First-principles data

DFT (PBE) predicts that SnGeO2S2 [Cmmm] (at 16 GPa) has a longest Ge–X distance (X = first-shell neighbor) of 1.919 Å and a volume change of -11.30 %. DFT (PBE) gives Pt4Co2Ge3 [Amm2] (+0.5% biaxial strain in the (001) plane) a longest Ge–X distance (X = first-shell neighbor) of 2.834 Å and an ε_⊥ (normal to the (001) plane) of -0.715 %. DFT (PBEsol) gives GeSi3 [Imm2] a longest Ge–X distance (X = first-shell neighbor) of 2.448 Å. DFT (PBEsol) gives CoNiGeSi [P21/m] (-4.5% biaxial strain in the (001) plane) a longest Ge–X distance (X = first-shell neighbor) of 2.604 Å and an ε_⊥ (normal to the (001) plane) of 5.296 %.